DFT results

Cr1 Ni5 (space group P4/mmm)
functional: DFT-PBEsol
frequency of the lowest Γ-point optical mode (negative values denote imaginary frequencies): 115.4 cm⁻¹

Cs3 K1 Na4 Se2 Te2 (space group I4mm)
functional: PET-OMat-S (machine-learned potential)
bulk modulus B0: 15 GPa

O8 Si1 W3 (space group Immm)
functional: SOGGA
ΔEf: -2.05 eV/atom

Ag1 Y5 (space group P4/mmm)
functional: MS-PBEl
D(E) averaged from about 0.2 eV below to about 0.2 eV above EF: 1.544 states/eV per atom

ZrCo2P2 (space group I4/mmm)
functional: DFT-PBEsol
remark: without LO-TO splitting
highest-frequency Γ mode without LO–TO splitting: 486 cm⁻¹

double perovskite strontium aluminum tantalate (space group Fm-3m), substitutional Fe impurity at the Ta site (Fe_Ta), site fraction 1/4
functional: AK13
total magnetization of the cell: 3 Bohr magnetons
maximum local spin moment: 2.501 Bohr magnetons

IrCo7Ni2 (space group C2/m), (100) surface, 6.2 Å film
functional: DFT-HSE06
remark: doubtful: it includes the strain energy of another functional's geometry
γ_surf: 2.17 J/m^2

Pt5 Rh6 Ta1 (space group Cmmm), (010) surface, film thickness 5.8 Å
functional: r2SCAN+SOC
D(E) averaged from about 0.2 eV below to about 0.2 eV above EF: 1.268 states/eV per atom

Cr1 Mn2 Si1 (space group Fm-3m), (110) surface, film thickness 5.9 Å
functional: DFT (LDA)
remark: doubtful
theoretical bandgap energy: 0.00 eV

Mn1 O6 Sr1 Te1 (space group P312), neutral H interstitial defect (H_i), 27-atom simulation cell
functional: DD-r2SCANH
remark: doubtful
theoretical largest energy gap near the Fermi level: 2.009 eV

Bi1 Co2 Ga1 Nb2 (space group I-42d), neutral Nb-on-Ga antisite defect (Nb_Ga), 24-atom simulation cell, with respect to the elemental phases
functional: optB88-vdW
remark: doubtful: it includes the strain energy of another functional's geometry
E_f: 2.98 eV

Ge1 Se3 Ti1 (space group R-3), nanosheet, 2L
functional: DFT (LDA)
valence band maximum below the vacuum level: 5.44 eV

SrMg4Ga2 (space group Cmmm), neutral B interstitial, 42-atom cell
functional: optB88-vdW
D(E) averaged from about 0.4 eV below to about 0.4 eV above EF: 0.396 states/eV per atom

Al1 Co1 Nb1 (space group Pnma), (100) surface, film thickness 12.1 Å
functional: TASK
theoretical bandgap energy: 0.00 eV

Ag2 Cu1 In4 (space group C2/m), (110) surface, film thickness 8.1 Å
functional: HSE12s
remark: doubtful: it includes the strain energy of another functional's geometry
γ_surf: 0.72 J/m^2

TaNbWAl9 (space group Fmm2), Cd substituting for Al (next to 8 Al, 2 Nb, 1 Ta and 1 W), 1 in 27
functional: DFT-HSE06
substitution energy E_sub: 0.86 eV

sulvanite-type copper vanadium telluride (space group P-43m), substitutional Ti impurity at the vanadium site (Ti_V), site fraction 1/4
functional: r2SCAN+D3(BJ)
substitution energy E_sub: -0.84 eV

CaIn6Sn (space group P4/mmm), neutral In vacancy (site 1 of 2), 32-atom cell
functional: DFT-PBEsol
D(E) averaged from about 0.4 eV below to about 0.4 eV above EF: 0.449 states/eV per atom

Ag2 Cd1 Ge1 S2 Te2 (space group C2)
functional: DFT-HSE06
remark: doubtful: the cell and its end members may not have kept one structure
E_mix (ref. Ag2CdGeTe4 and Ag2CdGeS4, both I-4): 32.13 meV atom⁻¹

Ba1 Mn1 P2 S8 (space group P-3), (11-20) surface, film thickness 8.7 Å
functional: DFT-PBEsol
remark: doubtful
total magnetic moment per atom: 0.25 μB/atom

HgZn4S2Te3 (space group Cm)
functional: PET-OMat-S (machine-learned potential)
bulk modulus B0: 47 GPa

Ag1 Pd8 Zn2 (space group C2/m), (100) surface, film thickness 19.6 Å
functional: DFT-HSE06
remark: doubtful: it includes the strain energy of another functional's geometry
γ_surf: 1.53 J/m^2

Cu5 Ni2 Pt1 (space group I4/mmm), (100) surface, film thickness 3.6 Å
functional: DFT-r2SCAN
remark: doubtful
work function φ: 4.93 eV

C2 N2 Nb3 Ti1 (space group I4/mmm), (100) surface, film thickness 6.6 Å
functional: optB88-vdW
remark: doubtful: it includes the strain energy of another functional's geometry
γ_surf: 1.72 J/m^2